Simulation summary

formula  case  theory  remark  mean bond distance around Ti [Å]  smallest nearest-neighbor distance around Ti [Å]  ECoN(Ti)  largest deviation of Ti from its ideal lattice site [Å]  mean bond distance around Ga [Å]  smallest nearest-neighbor distance around Ga [Å]
rutile-structured TiO2 with Ti-site co-substitution of 2 Ga and 1 W per 16-f.u. supercell  lowest-energy arrangement found, fully relaxed cell, Fmm2  r²SCAN+rVV10  not checked against measurements  1.950  1.814  5.9  0.17  1.970  1.943